DFT results

[HSE06 on r2SCAN geometries] amorphous InGaZnO4 of low density (5.53 g/cm³), Zn atom (bonded to 3 O; 2.33 Å from the defect) at interstitial H (charge -1; as a hydroxyl; nearest metals Zn at 2.3 Å, In at 2.5 Å, In at 2.6 Å, In at 3.0 Å and Ga at 3.5 Å) (remark: such values missed their lab check; a learned potential made the glass; metals trap two of the electrons, and in HSE06 such forms are almost never as stable as charge +1; includes a lasting rearrangement of the glass): ⁶⁷Zn quadrupolar coupling constant C_Q = 48.2 MHz